Calculated properties

Task: estimate the PBE+D3(BJ) result for a two-dimensional structure of Sb2S3 in C2/m, No. 12 (2-layer).
Answer: ionization energy 5.9 eV

Task: estimate the GGA-PBEsol result for the (110) surface of Ba2YNbO6 in Fm-3m (11.9 Å film).
Answer: ionization energy 5.3 eV

Q: What does vdW-DF-cx give for the (110) face of ZrHfO4 in I4_1/a, No. 88 (film 3.6 angstroms in thickness)?
A: The ionization energy is 6.0 eV.

Task: estimate the r2SCAN+D3(BJ) result for a two-dimensional structure of berndtite (SnS2) in P-3m1, No. 164 (1 layer thick).
Answer: ionization energy 7.1 eV
In experiments on SnS2 (P-3m1), the ionisation energy is 6.44 eV (single crystal, 300 K, slight surface contamination, possible band bending, XPS).

Q: What does revPBE+D3(BJ) give for the (10-10) face of 2H-ZnSe (film 10.5 angstroms in thickness)?
A: The ionization energy is 5.6 eV.
Measurements on ZnSe (F-43m) find an ionisation energy of 6.7 eV (approximate value).

Task: estimate the GGA-PBEsol result for the (10-10) face of SnMgNa2 in P6_3/mmc, No. 194 (film 4.3 angstroms in thickness).
Answer: ionization energy 2.6 eV

Task: estimate the PBE+D4 result for the (11-20) face of ZnCdTe2 in P3m1, No. 156 (film 4.5 angstroms in thickness).
Answer: ionization energy 5.6 eV

Task: estimate the GGA-PBEsol result for the (11-20) face of BiTlS2 in R-3m, No. 166 (film 4.1 angstroms in thickness).
Answer: ionization energy 5.0 eV

Q: What does HSE06@PBE give for a (110) film of CdSe (about 9 Å thick)?
A: The ionization energy is 6.3 eV.

Q: What does r²SCAN give for a neutral germanium vacancy (VGe) (site 1 of 2) in a sheet of GeAsSe (24-site supercell)?
A: The ionization energy is 5.2 eV.

Q: What does PBEsol+D3(BJ) give for a two-dimensional structure of Ga5AlTe3Se3 (remark: doubtful)?
A: The ionization energy is 5.0 eV.

Q: What does SCAN give for the (11-20) face of GaInPAs in R3m, No. 160 (film 10.3 angstroms in thickness)?
A: The ionization energy is 5.2 eV.

Task: estimate the HSE06@PBE result for the (100) face of AlGa4As5 in Imm2, No. 44 (film 4.0 angstroms in thickness).
Answer: ionization energy 5.7 eV

Task: estimate the GGA-PBEsol result for the (110) surface of CdO in F-43m (9.1 Å film).
Answer: ionization energy 5.7 eV

Q: What does HSEsol give for the (110) face of SnGe5 in C2/m, No. 12 (7.9 Å thick hydrogen-passivated film)?
A: The ionization energy is 5.3 eV.

Q: What does r2SCAN+D3(BJ) give for a two-dimensional structure of Sb2Te3?
A: The ionization energy is 5.1 eV.